CH3C(CH2)CH3 adsorbed on the Mo (321) facet by RPBE//rev-vdW-DF2 (remark: the same calculation in rev-vdW-DF2 missed its lab check on binding energies) → ΔG_ads (harmonic approximation, 200 °C, 10 Pa) 0.45 eV, ΔG_ads (harmonic approximation, 300 °C, 10 Pa) 0.70 eV, ΔG_ads (harmonic approximation, 400 °C, 10 Pa) 0.96 eV